Computed values

HSE06 (relaxed in HSE06) gives V_O defect in amorphous In-Ga-Zn oxide, In/Ga/Zn = 3/1/1 (averaged over samples, E_F at the CBM, relative to ½O2) (remark: a learned potential made the glass; not checked against measurements) an E_f + E_m (lowest formation energy, long-range migration barrier), q = +2 of 3.07 eV.
HSE06 gives oxygen vacancy in amorphous mixed Ga–Zn oxide, metal ratio Ga:Zn = 2:1 (simulation cell of 168 atoms, sample ID 5, Fermi level at the conduction band bottom, energies vs. ½O2) (remark: a learned potential made the glass; not checked against measurements; a lower path may be missing) an E_f + E_m (lowest formation energy, long-range migration barrier), q = +2 of 4.85 eV.
r2SCAN predicts that amorphous InGaZnO4 with an O vacancy, quenched at a rate of 270 K/ps (simulation cell of 168 atoms, sample ID 3, Fermi level at the conduction band bottom, energies vs. ½O2) (remark: a learned potential made the glass; not checked against measurements; corrected for the glass's own relaxation) has an E_f + E_m (lowest formation energy, long-range migration barrier), q = +2 of 3.44 eV.
HSE06 (relaxed in HSE06) gives V_O defect in amorphous In-Ga-Zn oxide, In/Ga/Zn = 1/3/6 (simulation cell of 154 atoms, sample ID 5, Fermi level at the conduction band bottom, energies vs. ½O2) (remark: a learned potential made the glass; not checked against measurements) an E_f + E_m (lowest formation energy, long-range migration barrier), q = +2 of 4.14 eV.
r2SCAN gives V_O defect in amorphous In-Ga-Zn oxide, In/Ga/Zn = 3/1/2 (simulation cell of 168 atoms, sample ID 4, Fermi level at the conduction band bottom, energies vs. ½O2) (remark: a learned potential made the glass; not checked against measurements; corrected for the glass's own relaxation) an E_f + E_m (lowest formation energy, long-range migration barrier), q = +2 of 2.90 eV.
HSE06 (relaxed in HSE06) predicts that V_O defect in amorphous In-Ga-Zn oxide, In/Ga/Zn = 2/3/1 (simulation cell of 174 atoms, sample ID 7, Fermi level at the conduction band bottom, energies vs. ½O2) (remark: a learned potential made the glass; not checked against measurements; a lower path may be missing) has an E_f + E_m (lowest formation energy, long-range migration barrier), q = +2 of 3.82 eV.
HSE06 gives an O vacancy in amorphous In-Ga-Zn oxide (In:Ga:Zn = 1:4:1) (mean over samples, Fermi level at the conduction band minimum, against ½O2) (remark: a learned potential made the glass; not checked against measurements) an E_f + E_m (lowest formation energy, long-range migration barrier), q = +2 of 4.34 eV.
HISS gives interstitial hydrogen in amorphous indium gallium oxide (In:Ga = 1:2) (simulation cell of 180 atoms, sample ID 1, Fermi level at the conduction band bottom, energies vs. ½H2) (remark: a learned potential made the glass; the activation energy is too high, to judge by measurements) an E_f + E_m (lowest formation energy, long-range migration barrier), q = +1 of 1.07 eV.
DD-PBE0 gives oxygen vacancy in amorphous In2O3 (simulation cell of 180 atoms, sample ID 5, Fermi level at the conduction band bottom, energies vs. ½O2) (remark: a learned potential made the glass; not checked against measurements) an E_f + E_m (lowest formation energy, long-range migration barrier), q = +2 of 2.47 eV.
DD-PBE0 predicts that an O vacancy in amorphous In-Ga-Zn oxide (In:Ga:Zn = 1:2:1) (171-atom sample no. 1, Fermi level at the conduction band minimum, against ½O2) (remark: a learned potential made the glass; not checked against measurements) has an E_f + E_m (lowest formation energy, long-range migration barrier), q = +2 of 4.86 eV.
HSE06 (relaxed in HSE06) predicts that interstitial H in amorphous Ga-Zn oxide (Ga:Zn = 1:2) (156-atom sample no. 1, Fermi level at the conduction band minimum, against ½H2) (remark: a learned potential made the glass; the activation energy is too high, to judge by measurements) has an E_f + E_m (lowest formation energy, long-range migration barrier), q = +1 of 0.82 eV.
DD-PBE0 gives oxygen vacancy in amorphous mixed In–Zn oxide, metal ratio In:Zn = 1:1 (simulation cell of 162 atoms, sample ID 3, Fermi level at the conduction band bottom, energies vs. ½O2) (remark: a learned potential made the glass; not checked against measurements) an E_f + E_m (lowest formation energy, long-range migration barrier), q = +2 of 2.84 eV.
HSE06 predicts that interstitial H in amorphous In-Ga-Zn oxide (In:Ga:Zn = 3:2:1) (174-atom sample no. 7, Fermi level at the conduction band minimum, against ½H2) (remark: a learned potential made the glass; the activation energy is too high, to judge by measurements) has an E_f + E_m (lowest formation energy, long-range migration barrier), q = +1 of 0.17 eV.
DD-PBE0 predicts that V_O defect in amorphous In-Ga-Zn oxide, In/Ga/Zn = 2/1/1 (simulation cell of 171 atoms, sample ID 7, Fermi level at the conduction band bottom, energies vs. ½O2) (remark: a learned potential made the glass; not checked against measurements; corrected for the glass's own relaxation) has an E_f + E_m (lowest formation energy, long-range migration barrier), q = +2 of 3.64 eV.
HISS predicts that interstitial hydrogen in amorphous indium gallium oxide (In:Ga = 1:1) (simulation cell of 180 atoms, sample ID 3, Fermi level at the conduction band bottom, energies vs. ½H2) (remark: a learned potential made the glass; the activation energy is too high, to judge by measurements; the highest saddle's energy is only estimated) has an E_f + E_m (lowest formation energy, long-range migration barrier), q = +1 of 0.76 eV.
HISS gives H_i defect in amorphous In-Ga-Zn oxide, cation ratio In:Ga:Zn = 1:1:2 (simulation cell of 162 atoms, sample ID 3, Fermi level at the conduction band bottom, energies vs. ½H2) (remark: a learned potential made the glass; the activation energy is too high, to judge by measurements; the highest saddle's energy is only estimated) an E_f + E_m (lowest formation energy, long-range migration barrier), q = +1 of 0.61 eV.
DD-PBE0 predicts that H_i in a-Ga2O3 (simulation cell of 180 atoms, sample ID 4, Fermi level at the conduction band bottom, energies vs. ½H2) (remark: a learned potential made the glass; the activation energy is too high, to judge by measurements) has an E_f + E_m (lowest formation energy, long-range migration barrier), q = +1 of 1.76 eV.
HISS gives V_O defect in amorphous In-Ga-Zn oxide, In/Ga/Zn = 5/1/3 (simulation cell of 168 atoms, sample ID 6, Fermi level at the conduction band bottom, energies vs. ½O2) (remark: a learned potential made the glass; not checked against measurements) an E_f + E_m (lowest formation energy, long-range migration barrier), q = +2 of 3.63 eV.
HSE06 predicts that interstitial H in amorphous In-Ga-Zn oxide (In:Ga:Zn = 4:2:3) (mean over samples, Fermi level at the conduction band minimum, against ½H2) (remark: a learned potential made the glass; the activation energy is too high, to judge by measurements) has an E_f + E_m (lowest formation energy, long-range migration barrier), q = +1 of 0.17 eV.
DD-PBE0 gives H_i defect in amorphous In-Ga-Zn oxide, cation ratio In:Ga:Zn = 5:1:6 (simulation cell of 162 atoms, sample ID 4, Fermi level at the conduction band bottom, energies vs. ½H2) (remark: a learned potential made the glass; the activation energy is too high, to judge by measurements) an E_f + E_m (lowest formation energy, long-range migration barrier), q = +1 of 0.40 eV.
HSE06 gives interstitial hydrogen in amorphous gallium zinc oxide (Ga:Zn = 1:5) (simulation cell of 150 atoms, sample ID 6, Fermi level at the conduction band bottom, energies vs. ½H2) (remark: a learned potential made the glass; the activation energy is too high, to judge by measurements) an E_f + E_m (lowest formation energy, long-range migration barrier), q = +1 of 0.46 eV.
HISS gives H_i defect in amorphous In-Ga-Zn oxide, cation ratio In:Ga:Zn = 2:2:1 (simulation cell of 168 atoms, sample ID 7, Fermi level at the conduction band bottom, energies vs. ½H2) (remark: a learned potential made the glass; the activation energy is too high, to judge by measurements) an E_f + E_m (lowest formation energy, long-range migration barrier), q = +1 of 0.74 eV.
HSE06 (relaxed in HSE06) predicts that oxygen vacancy in amorphous mixed In–Zn oxide, metal ratio In:Zn = 5:1 (simulation cell of 174 atoms, sample ID 5, Fermi level at the conduction band bottom, energies vs. ½O2) (remark: a learned potential made the glass; not checked against measurements; corrected for the glass's own relaxation) has an E_f + E_m (lowest formation energy, long-range migration barrier), q = +2 of 2.21 eV.
HSE06 predicts that oxygen vacancy in amorphous mixed In–Zn oxide, metal ratio In:Zn = 1:5 (simulation cell of 150 atoms, sample ID 1, Fermi level at the conduction band bottom, energies vs. ½O2) (remark: a learned potential made the glass; not checked against measurements; corrected for the glass's own relaxation) has an E_f + E_m (lowest formation energy, long-range migration barrier), q = +2 of 2.97 eV.
HSE06 gives interstitial H in amorphous In-Ga oxide (In:Ga = 1:5) (180-atom sample no. 2, Fermi level at the conduction band minimum, against ½H2) (remark: a learned potential made the glass; the activation energy is too high, to judge by measurements) an E_f + E_m (lowest formation energy, long-range migration barrier), q = +1 of 0.88 eV.
HSE06 gives interstitial hydrogen in amorphous indium gallium oxide (In:Ga = 2:1) (simulation cell of 180 atoms, sample ID 2, Fermi level at the conduction band bottom, energies vs. ½H2) (remark: a learned potential made the glass; the activation energy is too high, to judge by measurements) an E_f + E_m (lowest formation energy, long-range migration barrier), q = +1 of 0.11 eV.
r2SCAN predicts that H_i defect in amorphous In-Ga-Zn oxide, cation ratio In:Ga:Zn = 1:3:2 (simulation cell of 168 atoms, sample ID 6, Fermi level at the conduction band bottom, energies vs. ½H2) (remark: a learned potential made the glass; the activation energy is too high, to judge by measurements) has an E_f + E_m (lowest formation energy, long-range migration barrier), q = +1 of 0.47 eV.
DD-PBE0 predicts that interstitial hydrogen in amorphous indium gallium oxide (In:Ga = 3:1) (simulation cell of 180 atoms, sample ID 4, Fermi level at the conduction band bottom, energies vs. ½H2) (remark: a learned potential made the glass; the activation energy is too high, to judge by measurements) has an E_f + E_m (lowest formation energy, long-range migration barrier), q = +1 of 0.28 eV.
HSE06 (relaxed in HSE06) predicts that an O vacancy in amorphous In-Ga-Zn oxide (In:Ga:Zn = 4:1:1) (mean over samples, Fermi level at the conduction band minimum, against ½O2) (remark: a learned potential made the glass; not checked against measurements) has an E_f + E_m (lowest formation energy, long-range migration barrier), q = +2 of 2.95 eV.
DD-PBE0 gives an O vacancy in amorphous In-Ga-Zn oxide (In:Ga:Zn = 1:1:4) (mean over samples, Fermi level at the conduction band minimum, against ½O2) (remark: a learned potential made the glass; not checked against measurements) an E_f + E_m (lowest formation energy, long-range migration barrier), q = +2 of 4.62 eV.
HISS gives interstitial hydrogen in amorphous indium zinc oxide (In:Zn = 1:2) (averaged over samples, E_F at the CBM, relative to ½H2) (remark: a learned potential made the glass; the activation energy is too high, to judge by measurements) an E_f + E_m (lowest formation energy, long-range migration barrier), q = +1 of 0.38 eV.
HSE06 gives H_i defect in amorphous In-Ga-Zn oxide, cation ratio In:Ga:Zn = 2:1:2 (simulation cell of 161 atoms, sample ID 3, Fermi level at the conduction band bottom, energies vs. ½H2) (remark: a learned potential made the glass; the activation energy is too high, to judge by measurements) an E_f + E_m (lowest formation energy, long-range migration barrier), q = +1 of 0.01 eV.